DFT results

Q: What does r2SCAN+rVV10 give for C2H6 adsorbed on Ge(100)-(2×1), with one Cl on each dimer atom (coverage 0.78 per nm², intact)?
A: The minimum non-bonding separation of adsorbate C from surface Cl is 3.51 Å, the largest change in d(C–H) from the free to the adsorbed molecule is 0.001 Å and the maximum change in C–C bond length upon adsorption is 0.000 Å.